DFT results

Mg3BeSe4 in P-43m | PET-OMAD-S (machine-learned potential) | bulk elastic modulus: 52 GPa
trigonal VZrTa$_3$N$_5$ in P3m1 | PBEsol | bulk elastic modulus: 325 GPa
rhombohedral NbV$_4$ in R-3m | PBEsol | bulk elastic modulus: 191 GPa
trigonal Mg$_4$Hg$_2$S$_3$Se$_3$ in P3m1 | SevenNet-0 (machine-learned potential) | bulk elastic modulus: 47 GPa
tetragonal Ta$_4$Ti$_4$SeS$_3$ in I4mm | rVV10 | bulk elastic modulus: 73 GPa
cubic SnV$_4$Te$_8$ in F-43m | SevenNet-l3i5 (machine-learned potential) | bulk elastic modulus: 34 GPa
monoclinic CaSrS$_4$ in P2/c | HSEsol | bulk elastic modulus: 48 GPa
trigonal Al$_2$GaSc$_3$N$_6$ in P-3m1 | PET-OMAD-S (machine-learned potential) | bulk elastic modulus: 223 GPa
trigonal InCaSiH in P3m1 | PET-MAD-S 1.6 (machine-learned potential) | bulk elastic modulus: 51 GPa
tetragonal ZnFr$_2$F$_5$ in P4/mmm | PET-MAD-S 1.6 (machine-learned potential) | bulk elastic modulus: 39 GPa
orthorhombic CuTa$_2$ in Fmmm | PET-OMat-S (machine-learned potential) | bulk elastic modulus: 171 GPa
hexagonal Al$_3$Ag$_2$Sc in P6/mmm | PBEsol | bulk elastic modulus: 101 GPa
rhombohedral HgCd$_3$SeTe$_3$ in R3m | PET-OMAD-S (machine-learned potential) | bulk elastic modulus: 42 GPa
tetragonal Sn$_3$Si$_2$ in I4$_1$/amd | HSE06 | bulk elastic modulus: 59 GPa
trigonal WNiTe in P3m1 | BEEF-vdW | bulk elastic modulus: 95 GPa
monoclinic TaZr$_2$Se$_4$Te$_2$ in C2/m | r2SCAN+D3(BJ) | bulk elastic modulus: 30 GPa